Simulation summary

InAl₃P₄ (space group P4̄m2), 1 GPa by PBE0-1/3 -> calculated minimum direct band gap 3.377 eV
Ti₂MoAlN₂ (space group Imm2) by HISS -> calculated electronic band gap 0.00 eV
RaPtBr₆ (space group R3̄m) by PBEsol -> harmonic mean of the directional hole effective masses 1.209 m₀, modulus of rigidity (Hill average) 9.11 GPa, Hill-averaged Young's modulus 23.66 GPa, single-crystal elastic constant C11 21.62 GPa, single-crystal elastic constant C12 12.63 GPa
Ag₇TaO₆ (space group R3) by OFR2 -> harmonic mean of the directional hole effective masses 1.656 m₀
Cd3Zn4Se7 (space group R3m), -2% biaxial strain in the (0001) plane by r2SCAN+D4 -> volume per atom 24.3 Å^3/atom
Cs₄Na₂PAs (space group P6̄m2) by r2SCANh -> volume per atom 39.8 Å^3/atom
Ti₂Ge (space group I4/mcm), cell parameters taken from Hf₂Ge by PBEsol -> lowest zone-center optical phonon frequency (negative if imaginary) 86.86 cm-1
A15 Mo₃Sn, (001) in-plane biaxial strain of -2% by HISS -> lowest zone-center optical phonon frequency (negative if imaginary) 110.2 cm-1